* MoP2S2 in P3m1: HSE06+D3 computed minimum vertical gap between the valence and conduction bands 2.13 eV, crystallographic density D_x 4.18 g cm⁻³, energy above the convex hull of competing phases 52 meV/atom
* Ti2Nb3Co4CuGe5 in R3m: HSE06 computed minimum vertical gap between the valence and conduction bands 1.26 eV
* In4SeS3 in R3m: HSE06 computed minimum vertical gap between the valence and conduction bands 1.53 eV
* Li2BaGa2O2N2 in P42/m: HSE06 computed minimum vertical gap between the valence and conduction bands 3.88 eV
* TaBP2O9 in P2/c: HSE06 computed minimum vertical gap between the valence and conduction bands 5.83 eV
* NaLaSn2(P2S6)2 in P1: HSE06 computed minimum vertical gap between the valence and conduction bands 3.01 eV, computed band gap with SOC 2.88 eV
* MgS5 in P42: HSE06 computed minimum vertical gap between the valence and conduction bands 3.20 eV, crystallographic density D_x 1.16 g cm⁻³, energy above the convex hull of competing phases 152 meV/atom
* HfOS in R-3m: HSE06 computed minimum vertical gap between the valence and conduction bands 3.75 eV
* (NO2)BiF6 in Cmmm: HSE06 computed minimum vertical gap between the valence and conduction bands 5.15 eV
* Cs2Pd3PtSe6 in R-3m: HSE06 computed minimum vertical gap between the valence and conduction bands 2.00 eV
* KGaAl2SnP4 in P63mc: HSE06 computed minimum vertical gap between the valence and conduction bands 1.84 eV
* ScGeTaN4 in P41: HSE06 computed minimum vertical gap between the valence and conduction bands 0.77 eV